Computed values

Compound; Case; Theory; Remark; Bader charge of the reacting In atom at the transition state [e]; Bader charge of the reacting N atom at the transition state [e]; Bader charge of the reacting Ga atom at the transition state [e]; Bader charge of the reacting Cl atom at the transition state [e]
InN (101̄0) surface, otherwise clean; "reaction GaCl2* → GaCl* + Cl* (decomposition of an adsorbed fragment; the group's Cl moves to a surface In atom that is three or more bonds from its site, and its Ga atom bonds to a surface N atom that is two bonds from its site) at two bonded surface atoms (In-H and N-GaCl2), 1.61 nm² supercell"; r²SCAN+rVV10; the surface rearranged as it relaxed; 1.45; -1.47; 1.40; -0.65